DFT results

1. Ba2MgP2 (100) in Cmc21, #36, d_slab = 6.6 Å: GGA-PBEsol surface energy per unit area 0.92 J/m²
2. MgYCu2 (110) in Fm-3m, #225, d_slab = 11.6 Å: MGGAC theoretical VBM–CBM gap 0.00 eV
3. Pt2CuAl in P4/mmm, #123, Ta_{Al} defect, 1 out of 8: optB88-vdW (remark: doubtful: it includes the strain energy of another functional's geometry) ΔE_sub 0.74 eV
4. Ru2O5 in C2/c, C substituting for O (site 3 of 3), 1 in 20: MACE-MPA-0 (machine-learned potential) ΔE_sub 3.15 eV
5. Ba3Mg2Zn in P4/mmm: M11-L density of states within about 0.4 eV of the Fermi energy 1.166 states/eV per atom
6. Sc3Te4 (110) in C2/m, #12, d_slab = 3.9 Å: HSE12 density of states within about 0.2 eV of the Fermi energy 0.553 states/eV per atom
7. Ni4Cu2Ag in Amm2, #38: MACE-MPA-0 (machine-learned potential) shear modulus (VRH average) 65.57 GPa, Hill Young's modulus EH 172.3 GPa, highest Gamma-point phonon wavenumber of the calculated cell 252.6 1/cm, energy of mixing ΔE_mix (reference states: Ni4Cu3 and Ni4Ag3, both in space group I4/mmm) 30.59 meV atom⁻¹, Hill-averaged Poisson ratio 0.314, longitudinal wave velocity of the polycrystalline aggregate 5.150 km/s
8. gadolinium chromate(V) in I41/amd, #141, (110) surface, d_slab = 5.1 Å: PBEsol+DMFT maximum long-time d-shell magnetic moment in the paramagnetic phase 0.994 μ_B, maximum instantaneous local moment of a d shell 1.796 μ_B, quasiparticle mass renormalisation 2.850
9. Hf2NbTe2 in I4/mmm, #139, 2D slab, 3 ML: rev-vdW-DF2 (remark: doubtful) cleaving energy 0.48 J/m²
10. Ba2IrO4 in I4/mmm, (100) surface, 6.0 Å film: HSE03 density of states within about 0.2 eV of the Fermi energy 0.460 states/eV per atom
11. CdGa4P4S in Cm, #8, Ti_{Ga} defect (site 2 of 4), 1 out of 12: r²SCAN total spin moment per cell 1 μ_B, largest local spin magnetic moment μ_spin 0.742 μ_B
12. tetragonal yttrium disilicide (110), d_slab = 11.1 Å: r²SCAN mean nearest-neighbor separation 2.573 Å, vertical distance between the film's topmost and bottommost nuclei 9.959 Å, shortest interatomic distance d_min 2.357 Å